Compound & Case & Functional & Remark & Intensity-weighted mean harmonic frequency [cm-1] & ω_harm (D in place of H) [cm-1] \\
\hline
clean (111) surface of aluminum & band of the C-C stretch of CH bonded to two C (the 2nd highest in wavenumber of 4 such; 2 modes per cell) at the reacting site after the step RuCp2 → Ru(C5H5)* + C5H5*, A_cell = 1.1 nm² & r²SCAN+rVV10 & such values missed their lab check in r2SCAN+rVV10; the product may have lower forms & 1370 & 1326 \\